First-principles data

According to DFT (PBEsol), tetragonal Ti4NiAu3 (space group P4/mmm) has a theoretical energy gap of 0.00 eV. At the r2SCAN+SOC level, monoclinic In4CuO7 (space group C2/m) (8 GPa) shows a theoretical energy gap of 0.00 eV.